DFT results

| Crystal | Symmetry | Case | Method | Remark | Result |
|---|---|---|---|---|---|
| otherwise clean Si0.5Ge0.5(001)(2×1) of an unrelaxed epilayer lattice-locked to silicon, −2.0% biaxial strain | - | reaction SiH2Cl* → SiH2* + Cl* (decomposition of an adsorbed fragment; the group's Cl moves to a surface Si atom that is three or more bonds from its site, and its Si atom bonds to a surface Ge atom that is two bonds from its site) at the two atoms of one dimer (Si-SiH2Cl and Si-Cl), 2.36 nm² surface cell | RPBE//r²SCAN+rVV10 | not checked against measurements; one random arrangement of the alloy; the reference surface relaxed to a lower form | reaction energy to the product, at the best site found -0.21 eV |
| 5-cation-layer free-standing (110) slab of α-PbO2-structured GeO2 (Pbcn) | - | indices in the a, b, c = 4.3, 5.3, 4.8 Å setting, adsorbate-free | r²SCAN+rVV10 | not checked against measurements; the k-mesh can miss a band edge | ionisation potential averaged over the two faces 7.96 eV; mean electron affinity of the two faces 5.55 eV; calculated band gap (counting any surface states) 2.41 eV |
| Co segregant at the coincidence interface between Cu(111) and β-Si3N4(0001) | - | solute replacing the most compressed Cu atom, one per 0.50 nm², 9:1 surface-cell coincidence, 0° rotation, strain on Si3N4 -0.3% and -0.3% | r²SCAN | not checked against measurements; an idealized interface, with no sites tried inside the Si3N4 | segregation energy from substitutional solution in bulk copper (negative when the solute is bound) 0.02 eV |
| Al(Me-amd)(CH3)2 adsorbed on Ni(111) | - | Me-amd: N,N'-dimethylacetamidinate | r²SCAN+rVV10//rev-vdW-DF2 | the same calculation in rev-vdW-DF2 missed its lab check on binding energies | free energy of adsorption with harmonic vibrational contributions at 200 °C and 10 Pa -0.44 eV; free energy of adsorption with harmonic vibrational contributions at 300 °C and 10 Pa -0.10 eV; free energy of adsorption with harmonic vibrational contributions at 400 °C and 10 Pa 0.24 eV |
| an isolated pair of neutral Al and Os atoms | - | lowest electronic state found, relative to the separate atoms | scalar-relativistic CCSD(T) | not checked against measurements | two-body interaction energy at 0.8 Å separation 286.2 eV |
| amorphous InGaZnO_x (In/Ga/Zn molar ratio 5/1/3) | - | 13 O atoms (those within 4 Å of the defect) at interstitial H (charge -1; as H on metal; nearest metals Zn at 1.7 Å, In at 1.9 Å, In at 2.9 Å, Zn at 3.1 Å and In at 3.5 Å) | r²SCAN | not checked against measurements; a learned potential made the glass; usually not the lowest form at this charge; includes a lasting rearrangement of the glass; without the cell's charged background, about 0.2 eV higher per unit of positive charge | average initial-state O 1s core-level binding energy shift relative to the same atoms in the defect-free structure 0.05 eV |
| 4H-SiC | P63mc, no. 186 | carbon–silicon divacancy (V_C–V_Si), 4H, q = 0, S = 1, Si(h) and C(k) sites, approx. Cs point group | PBEsol on HSE06 geometries | such values missed their lab check; the ground state is unsure; not corrected for spin contamination; values under 150 MHz may be the supercell's | spin-spin contribution to the zero-field splitting D 1620 MHz; magnitude of the transverse zero-field splitting from dipolar spin-spin coupling alone 50 MHz |
| SiH2(NMe2)2 adsorbed on hydroxylated anatase TiO2(001), with 4.7 terminal OH per nm² | - | molecular adsorbate, areal density 0.78 nm⁻² | r²SCAN+rVV10 | the real surface's reconstruction is left out | shortest adsorbate–surface N–Ti distance 2.15 Å; shortest adsorbate–surface Si–O distance 1.72 Å; largest change in Si-N bond length on adsorption 0.199 Å; largest change in C-N bond length on adsorption 0.029 Å; largest change in Si-H bond length on adsorption -0.012 Å |
| IrAl | Pm-3m, no. 221 | free-standing 0.96 nm diameter [111] nanowire, 28 atoms/cell, cell formula Al14Ir14 | PBEsol on rescaled r²SCAN geometries | this method missed its lab check on elements' work functions | WF 4.92 eV |
| SiCl2I2* → SiCl2I* + I* on Co/Si-terminated CoSi(100) | - | - | harmonic transition-state theory on RPBE//rev-vdW-DF2 | an adsorbed state has a lower form, perhaps behind a barrier | log10(k_1/s⁻¹), forward step, T = 200 °C 11.4; log10(k_1/s⁻¹), forward step, T = 300 °C 11.6; log10(k_1/s⁻¹), forward step, T = 400 °C 11.8 |
| 4-layer stack of InSe in AbbA BccB AbbA BaaB stacking | - | stacking listed bottom to top, anions in uppercase | LDA | not checked against measurements | unit-cell parameter frozen at the single-layer value 3.951 Å; potential step ΔV (upper minus lower vacuum) -3.5 mV; P_2D (out of plane, positive upward) -0.031 pC/m |
| diamond (C) | - | Au in an interstitial position, at the lowest point of the migration energy curve | HSE | the same calculation in r2SCAN missed its lab check | lowest principal value of the defect elastic dipole, q = -1, Fermi energy at the valence-band maximum (expansion positive) 57.5 eV; P_2 (principal elastic dipole components ordered P_1 ≤ P_2 ≤ P_3, positive = expansive), q = -1, E_F = E_VBM 65.2 eV; largest principal value of the elastic dipole tensor in charge state -1 with the Fermi level at the VBM (positive for lattice expansion) 100.7 eV |
| the reaction cyclo[C(C(CH)(CH3))CHCHC(CH2)CHCH]* → cyclo[C(C(C)(CH3))CHCHC(CH2)CHCH]* + H* on Ru(0001) | - | - | rev-vdW-DF2 | this method missed its lab check | transition-state energy relative to the adsorbed reactant 0.26 eV |
| the aqueous cleavage of the Zr-N bond of Zr(OH)3-NHZr(OH)3 (a cluster model of the oxidised surface of a nitride of Zr) by HCl | - | 3 further explicit waters, etchant at 1 mol/L, its parts already together, a path on which the metal first binds the new group | ωB97M-V/SMD//B3LYP-D4 | this method missed its lab check; no saddle was found, so a constrained structure stands in for it; includes the metal's uptake of water; the metal may hold too few waters; forms with a further bridge, which can be much lower, were left out | relative electronic energy of TS2 (Zr-N scission, separated reactants as zero) -180.8 kJ mol⁻¹ |
| pristine α-Al2O3(0001) | - | surface O atom (bonded to 2 Al, and to Si of the adsorbate; 0.1 Å above the adsorbate-free surface's top heavy atom) beside the adsorbed product of the step SiMe2(NMe2)2 → SiMe2(NMe2)* + NMe2*, at a coverage of 0.73/nm² | r²SCAN ΔSCF on r²SCAN+rVV10 geometries | its lab check passed, but had no case like this; the product may have lower forms | E_B(O 1s) (adsorbate-free surface E_vac = 0, calibrated to one experimental line) 537.01 eV; ΔBE(O 1s) vs. the substrate peak 1.67 eV; initial-state component of the O 1s binding energy shift with respect to the substrate line 1.54 eV; final-state (screening) contribution to the O 1s binding energy shift from the substrate line 0.13 eV |
| HfO2/SiO2 on Si(001) (model 2) | - | O atom (bonded to 2 Si at 1.64 to 1.65 Å with an angle of 149°; 1.7 Å from the defect's centre; at the Si/SiO2 interface at the channel's upper face) at a Si dangling bond (backed by two Si and one O) (charge 0; spin moment 1 μB; 0.6 Å into the Si from the Si/SiO2 interface at the channel's upper face) in a stack | HSE06 ΔSCF | atoms' shifts narrowly missed their lab check; one small model of the interface; the mean of any spin-split line | O 1s BE shift vs. the mean BE inside defect-free a-SiO2 on the channel's top surface -1.28 eV |
| sublimation Zn2(S2CNEt2)2(Et)2(s) → Zn2(S2CNEt2)2(Et)2(g) | - | molecular solid crystallizing in P21/c, primitive cell containing 2 formula units | rev-vdW-DF2 | this method missed its lab check on differences between like compounds; this functional's sublimation energies depend on the pseudopotentials | static sublimation energy without vibrational contributions 169.9 kJ mol⁻¹; molar enthalpy of sublimation at T = 298 K 167.0 kJ mol⁻¹; crystal dissociation energy into unrelaxed monomers 175.9 kJ mol⁻¹; ΔE_intra (crystal conformation → relaxed gas-phase conformation) -6.1 kJ mol⁻¹ |
| aqueous oxidation of the Ge-Si bond of GeH-Si at a corner of a ten-atom cage cut from silicon and capped with H, as on a (111) face, with Si elsewhere (a cluster model of SiGe) by HO2⁻ | - | microsolvated by 3 additional H2O, c(etchant) = 1 mol/L, oxidation in multiple steps | ωB97M-V/SMD//B3LYP-D4 | this method missed its lab check | ΔE_elec of the reactant complex vs. separated reactants -35.3 kJ mol⁻¹; relative electronic energy of TS1 (Si–O bond forming, separated reactants = 0) -10.7 kJ mol⁻¹; electronic energy of the intermediate relative to the separated reactants (with the bond whole) -56.8 kJ/mol; electronic energy of the second transition state relative to the separated reactants (Ge-O forms, Ge-Si breaks and O-O breaks) -13.1 kJ/mol; ΔE_elec of the product complex vs. separated reactants -443.2 kJ mol⁻¹ |
| Ir(111), with a quarter layer of O in fcc hollows (2×2) | - | C atom (bonded to H, C and N, and to Ir of the surface) of intact adsorbed pyrrole, coverage 0.98 per nm² | PBEsol ΔSCF on r²SCAN+rVV10 geometries | not checked against measurements; a bond of the surface opens | core-level C 1s binding-energy shift (relative to C bonded to H, N and C in gaseous pyrrole, after adding the adsorbate-free surface's work function) 0.10 eV |
| CaF2 | Fm-3m | interstitial Mg, in the growth that favours it most, with chemical potentials relative to the elements of 0 eV for Mg | r²SCAN with HSE06 band edges | a lower state may be missing; not checked against measurements | defect formation energy at the valence band maximum (q = +2) -10.52 eV; defect formation energy at the valence band maximum (q = +1) -2.29 eV; defect formation energy with E_F halfway between the VBM and CBM -1.07 eV |
| tetragonal P4mm PbTiO3(001) ferroelectric capacitor with Ir(001) electrodes under short-circuit boundary conditions | - | 17 cation planes thick, ending in PbO, fcc Ir strained to fit the film, abrupt single-domain model | PBEsol on r²SCAN+rVV10 geometries | not checked against measurements | out-of-plane electric field in the film (negative when opposite to the polarization) 0.5 MV/cm |
| tetragonal (P42/nmc) HfO2 with Ca on 3.12% of the cation sites and compensating vacancies on 1.56% of the O sites | - | clamped to the polar phase's (001) plane at -3% biaxial strain, in its own lowest orientation, one quasi-random Hf31CaO63 cell | LDA | not checked against measurements | ε_∞ (mean) 5.17 |
| ZrO2:Al,Si (P21/c monoclinic), Al on 12.5% and Si on 6.25% of cation sites, compensating vacancies on 3.12% of O sites | - | 0 GPa, Zr26Al4Si2O62 quasirandom supercell, single configuration | r²SCAN | not checked against measurements; the monoclinic phase is strongly distorted | ε_∞ (mean) 4.48 |
| amorphous InGaZnO_x (In/Ga/Zn molar ratio 2/3/1) | - | In atom (bonded to 6 O; to 5 O without the defect; 3.72 Å from the defect) at an O vacancy holding one H (charge -1; as H on metal; the missing O was bonded to 1 In and 2 Ga; nearest metals Ga at 1.6 Å, Ga at 2.2 Å, In at 2.5 Å, Ga at 2.7 Å and Ga at 3.5 Å) | HSE06 on r²SCAN geometries | such values missed their lab check, which had only other elements; a learned potential made the glass; it may ionize in a larger cell; metals trap two of the electrons, and in HSE06 such forms are almost never as stable as charge +1 | quadrupole coupling constant C_Q of ¹¹⁵In -111 MHz |
| phosphosilicate glass with one P to eight Si (modelled as Si32P4O74) | - | one He atom, at one cell's lowest site, centred 2.95 Å from the nearest atom of the undisturbed glass, closest contact He to O 2.96 Å | PBE0-D3(BJ) on r²SCAN+rVV10 geometries | not checked against measurements; the glass is a bond-switching model | binding energy of the dissolved species in the host (free gas as zero, negative if bound) -0.05 eV |
| h-BN | - | Ti substituting for B | HSE | this method missed its lab check | max. stable charge state q 1 e; lower end of the stable charge-state range -1 e |
| *MoO(C6H6) → *Mo(C6H6) + *O over Mo(111) | - | - | RPBE//rev-vdW-DF2 | this method puts whole depositions too far uphill | surface reaction energy ΔE, each adsorbate in its own cell -0.15 eV |
| aqueous half-reaction [TiCl(H2O)5]³⁺ + e⁻ ⇌ [TiCl(H2O)5]²⁺ | - | - | PBE0-D3(BJ)/SMD//B3LYP-D4 with 12 explicit outer waters | the method's mean absolute error on like measurements is 0.19 V | standard reduction potential vs. SHE 0.58 V |
| monolayer PtS2 on monolayer HfS2 in antiparallel AbC BaC stacking | - | registry given bottom first, anions in caps, strained to a shared lattice constant a | rev-vdW-DF2 | not checked against measurements | calculated band gap 0.82 eV |
| amorphous InGaZnO_x (In/Ga/Zn molar ratio 3/1/2) | - | O atom (bonded to 1 In, 1 Ga and 2 Zn; 2.83 Å from the defect) at interstitial H (charge +1; as a hydroxyl; nearest metals Zn at 2.3 Å, Zn at 2.3 Å, Zn at 2.5 Å, In at 2.6 Å and In at 2.7 Å) | LAK on r²SCAN geometries | such values missed their lab check; a learned potential made the glass | ¹⁷O quadrupole coupling constant (C_Q) -3.05 MHz |
| the aqueous cleavage of the Si-C bond of Si(OH)3-CH2SiH3 (a cluster model of SiC or SiCO) by HF2⁻ | - | no further explicit waters, etchant at 1 mol/L, associative path | DLPNO-CCSD(T)/CBS//B3LYP-D4 plus ωB97M-V/SMD solvation | this method missed its lab check; B3LYP-D4 and ωB97M-V disagree, so the saddle may be misplaced; with so few waters the separated reactants lie too high, so the etchant seems too reactive | effective activation Gibbs energy at 25 °C (maximum rise above the lowest preceding minimum, reactants included) 121.9 kJ mol⁻¹; common logarithm of the transition-state theory (TST) rate per bond per second in 1 molar etchant at 25 °C -8.6 |
| a-InGaZnO4 obtained at a quenching rate of 3 K ps⁻¹ | - | O atom (bonded to 3 In and 1 Ga; 2.82 Å from the defect) at an O vacancy (charge 0; the missing O was bonded to 3 In and 1 Zn; nearest metals Zn at 1.7 Å, In at 1.8 Å, In at 2.6 Å, In at 3.1 Å and In at 3.3 Å) | r²SCAN | not checked against measurements; a learned potential made the glass; with the core hole its sign may differ | initial-state O 1s binding energy relative to the average for oxygen in the defect-free film 0.33 eV; O 1s binding energy shift in the initial-state approximation, relative to the same atom without the defect -0.05 eV |